First-principles data

Calculations on La2IrAu in P2_1/m with r2SCAN meta-GGA yield a mean interband ε2 from 800 to 2500 nm of 20.

With r2SCAN meta-GGA, we obtain for Ti2Si in I4/mcm a formation energy of -0.71 eV per atom.

Calculations on Cs2InPuBr6 in P2_1/c with r²SCAN+U yield a mean Bader charge (Cs) of 0.87 e, a mean Bader charge (In) of 0.76 e, a mean Bader charge (Pu) of 1.93 e and a mean Bader charge (Br) of -0.74 e.

Calculations on TiNbVSn in F-43m with r2SCAN meta-GGA yield a nearest neighbours (Nb–V) of 2.82 Å, a nearest neighbours (Ti–Nb) of 2.82 Å and a nearest neighbours (V–Sn) of 2.82 Å.